DFT results

Calculations on the reaction SiH3CH3* → CH3* + SiH3* on Si-terminated NbSi2(10-12) precovered with 6.5 Br per nm² (1.53 nm² cell) with rev-vdW-DF2 (remark: this method missed its lab check on clean surfaces' barriers; the surface itself rearranges; the layer rearranges into a higher form than its reference, and a lower one may exist) yield a reverse barrier height, E_b,rev, from products at infinite separation on the surface of 1.56 eV and a transition-state energy referenced to the vapour-phase reactant of 1.45 eV. With DD-PBE0 on HSE06 geometries, we obtain for the S_O–S_O pair in monoclinic HfO2 (charge -1, spin 1/2, on the O site with 3 Hf at a mean 2.08 Å and the O site with 3 Hf at a mean 2.08 Å, about C1 symmetry, nucleus: Hf with 7 O at 2.04 to 2.28 Å, 3.35 Å from the atom with the most spin) (remark: hardly checked against measurements for such a metal; the orbital term is left out, and may be large; the isotropic part lacks core polarization) an isotropic hyperfine coupling constant of ¹⁷⁷Hf of -7.64 MHz and a dipolar ¹⁷⁷Hf hyperfine coupling constant T (A∥ = a_iso + 2T) of 1.72 MHz. Calculations on the reaction ZrCl4* + AlH2* → AlH2Cl* + ZrCl3* on Al-terminated D023-ZrAl3(110) with r²SCAN+rVV10//rev-vdW-DF2 (remark: this method puts whole depositions too far uphill) yield a reaction energy at infinite separation of the adsorbed species of 0.34 eV. With r²SCAN+rVV10, we obtain for a 5-atom Mn cluster on Al(111) (lowest form found, unreacted with the surface) (remark: this method missed its lab check; rests on an intact structure that is metastable against reacting with the surface) a binding energy per atom relative to isolated adatoms (positive = bound) of 0.54 eV, a detachment energy of one atom to an isolated adatom of 0.74 eV, a per-atom atomization energy of the supported cluster, to free atoms and the bare surface of 2.68 eV and an E_3 + E_2 − E_N (adsorbed clusters, N the total number of atoms) of 0.97 eV. Calculations on Si3H8(ads) → SiH3SiHSiH3(ads) + H(ads) on Si-terminated tetragonal MoSi2(112), N(CH3)2-precovered at 4.0 nm⁻² (surface cell area 1.24 nm²) with harmonic transition-state theory on RPBE//rev-vdW-DF2 yield a lg(k_rev/s⁻¹) at 300 °C, site-normalised, unit coverages of 3.0 and a decadic logarithm of the reactive sticking coefficient at 300 °C in the absence of blocking by the layer of -28.5. Calculations on the Ag_Zn–H_i pair in zinc oxide (ZnO) (charge +1, spin 1/2, about Cs symmetry, nucleus: O with 3 Zn at 2.01 Å and 1 Ag at 2.17 Å, 2.17 Å from the atom with the most spin) with PBEsol on HSE06 geometries (remark: sensitive to the k-mesh) yield an isotropic part of the ¹⁷O hyperfine tensor of -38.1 MHz, an axial component of the ¹⁷O hyperfine tensor, (A∥ − A_iso)/2 of -29.2 MHz, a nuclear quadrupole coupling constant of ¹⁷O of -3.54 MHz and a N↑ − N↓ in the atom's Voronoi cell of 0.186 electrons. With r²SCAN ΔSCF on HSE06 geometries, we obtain for a Hf atom (bonded to 6 O at 1.96 to 2.44 Å; 4.1 Å into the amorphous HfO2 from the SiO2/HfO2 interface nearest the channel's lower face) in a stack of La-doped HfO2/SiO2 on Si(001) (remark: atoms' shifts narrowly missed their lab check; one small model of the interface; a final state kept from drawing electrons into an empty level; the frozen core made Hf's shifts 21% too large in test molecules) a ΔE_B(Hf 4f) referenced to the average line position inside the a-HfO2 layer of 0.10 eV. With rev-vdW-DF2//r²SCAN+rVV10, we obtain for the reaction CoCl2(NH3)2* + 2 H* (on O) → Co vacancy holding 2 H + CoCl2(NH3)2(g) at a top Co atom (originally bonded to 5 O) on CoO (100) surface, no adsorbates (1.42 nm² surface cell) (remark: not checked against measurements; a structure isn't fully relaxed; another spin state is close in energy; its electronic state is in doubt) a desorption energy (E_des) of the etch product of 2.17 eV. Calculations on CH2CHCH adsorbed on Ni-terminated δ-Ni2Si(100) (axes b < a < c) precovered with 11.5 Si per nm² (1.05 nm² cell) with RPBE//rev-vdW-DF2 (remark: the same calculation in rev-vdW-DF2 missed its lab check on clean surfaces; the surface itself rearranges) yield an energy of formation from CH4(g) and H2(g) of 3.15 eV and an adsorption energy difference from the bare surface (positive if weaker) of -0.70 eV. Calculations on an As vacancy near the heterointerface of Al0.25Ga0.75As grown pseudomorphically on GaAs(001) (6.4 Å from the interface 1 plane, in GaAs, coordinated to 4 Ga) with DFT-HSE06 (remark: one site in one model; a metastable level; the defect moves or rebonds away from this site; not converged with the cell's size; this method missed its lab check; includes rebonding) yield a vertical transition level relative to the valence band maximum of GaAs, q = -1 → -2 of 1.62 eV, a lattice relaxation energy following the vertical -1 → -2 transition of 0.43 eV, a vertical transition level relative to the valence band maximum of GaAs, q = -2 → -1 of 0.39 eV, a lattice relaxation energy following the vertical -2 → -1 transition of 0.79 eV and a mass-weighted structural difference between the equilibrium geometries in charge states -1 and -2 of 19.0 amu^½ Å. Calculations on an O atom (in HO2; bonded to O, and to C of the surface) of reacted O2 (turned into HO2 (with H from the slab, on C)) on 4H-SiC(000-1), with one H on each top C atom (coverage 1.02 per nm²) with r²SCAN ΔSCF on r²SCAN+rVV10 geometries (remark: other products may be lower; less sure, as electrons probably drifted into a level that the hole pulls down) yield an O 1s core-level binding energy (CLBE, from the surface's pre-adsorption vacuum level, aligned to one measured peak) of 536.50 eV. With LAK on r²SCAN geometries, we obtain for an O atom (bonded to 3 In and 1 Ga at 2.06 to 2.31 Å) in amorphous In-Ga-Zn oxide (In:Ga:Zn = 10:1:1) (defect-free, quenched sample 7) (remark: such values missed their lab check; a learned potential made the glass) a ¹⁷O QCC (C_Q) of 1.64 MHz.